DFT results

Within r²SCAN+rVV10, the reaction Sn* + 4 F* + 4 CH3OH(g) → Sn vacancy + Sn(OCH3)4(g) + 4 HF(g) at a top Sn atom (originally bonded to 5 O and 1 F) on fluorinated rutile SnO<sub>2</sub>(110) surface with F coverage of 9.3 nm⁻² (1.29 nm² cell) (remark: this method missed its lab check on which materials etch; sensitive to the slab's thickness) is found to have an overall energy of reaction per atom etched of 7.21 eV. The etch reaction LaCl3(s) + CF3COOH(g) → LaCl2(CF3COO)(g) + HCl(g) of bulk LaCl3 [P63/m] was studied in rev-vdW-DF2//r²SCAN+rVV10 (remark: only r2SCAN+rVV10 has a lab check's verdict), where its overall energy of reaction per atom etched equals 2.92 eV. The reaction Pd* + 2 Cl* + H2(g) → Pd vacancy + PdHCl(g) + HCl(g) at a top Pd atom (originally bonded to 4 Cl) on α-PdCl<sub>2</sub>(110) surface (1.55 nm² cell) was studied in RPBE//r²SCAN+rVV10 (remark: r2SCAN+rVV10 missed its lab check on which materials etch), where its overall energy of reaction per atom etched equals 2.38 eV. The etch reaction GaF3(s) + CH3SH(g) → GaF2(SCH3)(g) + HF(g) of periodic bulk crystal of GaF<sub>3</sub> [R-3c] was studied in ωB97M-V//r²SCAN+rVV10 (remark: only r2SCAN+rVV10 has a lab check's verdict), where its overall energy of reaction per atom etched equals 2.47 eV. Within ωB97M-V//r²SCAN+rVV10, the etch reaction SrF2(s) + 2 HBr(g) → SrBr2(g) + 2 HF(g) of periodic bulk crystal of SrF<sub>2</sub> [Fm-3m] (remark: only r2SCAN+rVV10 has a lab check's verdict) is found to have an overall energy of reaction per atom etched of 3.75 eV. The reaction Pb* + 2 F* + PMe3(g) → Pb vacancy + PbF2(PMe3)(g) at a top Pb atom (originally bonded to 7 F) on β-PbF<sub>2</sub>(111) slab (1.35 nm² cell) was studied in RPBE//r²SCAN+rVV10 (remark: not checked against measurements; the vacancy's form may be peculiar to r2SCAN+rVV10), where its overall energy of reaction per atom etched equals 2.34 eV. Within RPBE//r²SCAN+rVV10, the reaction Al* + 3 F* + 2 CH3COOH(g) → Al vacancy + AlF(CH3COO)2(g) + 2 HF(g) at a top Al atom (originally bonded to 3 O and 3 F) on fluorinated α-phase Al<sub>2</sub>O<sub>3</sub>(0001) with 15.3 F per square nanometre (1.37 nm² cell) (remark: r2SCAN+rVV10 missed its lab check on which materials etch) is found to have an overall energy of reaction per atom etched of 2.36 eV. The etch reaction ScF3(s) + 3 CF3COOH(g) → Sc(CF3COO)3(g) + 3 HF(g) of periodic bulk crystal of ScF<sub>3</sub> [Pm-3m] was studied in HSE06-D3(BJ)//r²SCAN+rVV10 (remark: only r2SCAN+rVV10 has a lab check's verdict), where its overall energy of reaction per atom etched equals 3.32 eV. Within r²SCAN+rVV10, the etch reaction ZnCl2(s) + 2 SMe2(g) → ZnCl2(SMe2)2(g) of periodic bulk crystal of ZnCl<sub>2</sub> [Pna21] is found to have an overall energy of reaction per atom etched of -0.18 eV. Within rev-vdW-DF2//r²SCAN+rVV10, the reaction Mg* + 2 Cl* + PF3(g) → Mg vacancy + MgCl2(PF3)(g) at a top Mg atom (originally bonded to 5 Cl) on MgCl<sub>2</sub>(10-14) (1.56 nm² cell) (remark: not checked against measurements) is found to have an overall energy of reaction per atom etched of 2.84 eV. The reaction Hf* + 4 F* + 3 HCl(g) → Hf vacancy + HfFCl3(g) + 3 HF(g) at a top Hf atom (originally bonded to 6 F; already out on the surface, 6.3 Å from its lattice site) on fluorinated monoclinic HfO2(-111), with 18.3 F per nm² (in a rebuilt form of the surface, 1.31 nm² cell) was studied in RPBE//r²SCAN+rVV10 (remark: r2SCAN+rVV10 missed its lab check on which materials etch; the surface has many rebuilt forms, and lower ones may exist; the surface is metastable, as it has a lower form), where its overall energy of reaction per atom etched equals 1.56 eV. The reaction Y* + 3 F* + CH3OH(g) → Y vacancy + YF2(OCH3)(g) + HF(g) at a top Y atom (originally bonded to 3 O and 3 F) on fluorinated bixbyite Y2O3(111), with 3.1 F per nm² (1.94 nm² cell) was studied in rev-vdW-DF2//r²SCAN+rVV10 (remark: r2SCAN+rVV10 missed its lab check on which materials etch), where its overall energy of reaction per atom etched equals 8.40 eV.